Computed values

Q: What does optB86b-vdW on r2SCAN geometries give for Re on Ir's site in IrO2 in P42/mnm (rich limits set by the pure elements or spontaneous vacancies, ignoring other compounds) (remark: not checked against measurements)?
A: The Re impurity formation energy in the Ir-rich limit, referenced to bulk Re is -1.74 eV and the Re impurity formation energy in the O-rich limit, referenced to bulk Re is -4.57 eV.

Task: estimate the PBEsol on rescaled r2SCAN geometries result for S trapped at a vacancy of Si in Mo3Si in Pm-3n (S next to 12 Mo, including the vacancy's formation, S taken from S2 gas, removed Si referred to the pure element) (remark: not checked against measurements).
Answer: heat of solution without zero-point correction 1.53 eV and solution energy with zero-point vibrational energy (ZPVE) evaluated at the r2SCAN level 1.55 eV

Task: estimate the r2SCAN on r2SCAN+rVV10 geometries result for one Cl2 molecule in ordinary-density a-SiO2 constructed with a bond-switching algorithm (at one cell's lowest site, centred 2.79 Å from the nearest atom of the undisturbed glass, closest contact Cl to O 3.02 Å) (remark: not checked against measurements; the glass is a bond-switching model).
Answer: energy of solution from the gas phase (negative if energetically favourable) 0.18 eV

Task: estimate the optB86b-vdW on r2SCAN geometries result for Sn_{Al} in Ru2Al3 in I4/mmm (the lowest of the inequivalent sites) (remark: not checked against measurements).
Answer: solution energy of Sn relative to bulk Sn and bulk Al 1.17 eV

Task: estimate the DD-PBE0 on r2SCAN geometries result for an additional rhodium atom in the amorphous ZrO2 matrix (charge +2, Fermi level at mid-gap, mean over cells' lowest sites) (remark: not checked against measurements; a learned potential made the glass).
Answer: solution energy with a gas-phase Rh atom as reference -3.64 eV

Task: estimate the DFT (r2SCAN) result for C trapped at a vacancy of Ti in Ti2AlN in P63/mmc (C next to 3 Al and 3 Ti, including the vacancy's formation, C taken from CH4 with release of H2, removed Ti referred to the pure element) (remark: not checked against measurements; a site further from the vacancy may bind it more).
Answer: heat of solution without zero-point correction 6.02 eV and solution energy E_sol including zero-point energy 5.45 eV

Task: estimate the rev-vdW-DF2 on r2SCAN+rVV10 geometries result for one NH3 molecule in borosilicate glass with an atomic ratio B:Si = 4:15 (modeled as Si30B8O72) (at one cell's lowest site, centred 2.13 Å from the nearest atom of the undisturbed glass, closest contact N to B 1.64 Å) (remark: not checked against measurements; the glass is a bond-switching model).
Answer: energy of solution from the gas phase (negative if energetically favourable) -1.02 eV

Q: What does DFT (r2SCAN) give for Ca on Au's site in Au in Fm-3m (remark: not checked against measurements)?
A: The Ca defect formation energy (reference: elemental bulk Ca) is -2.05 eV.

Task: estimate the DD-PBE0 on r2SCAN geometries result for an extra In atom in amorphous SiOₓ with x = 1.75 (charge +3, Fermi level at mid-gap, mean over cells' lowest sites) (remark: not checked against measurements; the glass is a bond-switching model).
Answer: solution energy with a gas-phase In atom as reference 3.09 eV

Task: estimate the DFT (r2SCAN) result for Ti_{Ta} in Ta2AlC in P63/mmc (remark: not checked against measurements).
Answer: solution energy of Ti relative to bulk Ti and bulk Ta -0.75 eV

Q: What does PBEsol on r2SCAN geometries give for vanadium substituting for Cu in copper dialuminide (CuAl2) in I4/mcm (remark: not checked against measurements)?
A: The solution energy of V relative to bulk V and bulk Cu is 1.24 eV.

Task: estimate the PBEsol on r2SCAN geometries result for Nb_{Al} in platinum dialuminide (PtAl2) in Fm-3m (rich limits set by the pure elements or spontaneous vacancies, ignoring other compounds) (remark: not checked against measurements).
Answer: Nb impurity formation energy in the Pt-rich limit, referenced to bulk Nb 0.21 eV and Nb impurity formation energy in the Al-rich limit, referenced to bulk Nb 1.51 eV